Q: What does LDA give for an IrLaSbO(100) slab (P4/nmm) (film 12.6 angstroms in thickness)?
A: The workfunction is 3.7 eV.

Q: What does r²SCAN give for a MoTa2N3(11-20) slab (P-6m2) (film 5.8 angstroms in thickness)?
A: The workfunction is 4.5 eV.

Q: What does r²SCAN give for a (11-20) slab of Ga2Au2ScY (about 9 Å thick, with silver in place of the outermost gold)?
A: The workfunction is 4.2 eV.

Task: estimate the mBEEF result for a (001) slab of Ga2Ir4SrGe4 (about 9 Å thick, orientation given in the ordered crystal's axes, with tin in place of the outermost germanium).
Answer: workfunction 4.9 eV

Task: estimate the r2SCAN+SOC result for an Ir5V(100) slab (Cmmm) (film 7.6 angstroms in thickness).
Answer: workfunction 5.2 eV

Task: estimate the r²SCAN result for a GaNiY(010) slab (Pnma) (film 8.5 angstroms in thickness).
Answer: workfunction 3.7 eV

Task: estimate the r2SCAN+rVV10 result for the (001) surface of CaRuO3 (Pnma) (10.6 Å film).
Answer: workfunction 4.3 eV

Task: estimate the HSE06 result for an Al4Sc5La(110) slab (P4/mmm) (film 9.5 angstroms in thickness).
Answer: workfunction 3.4 eV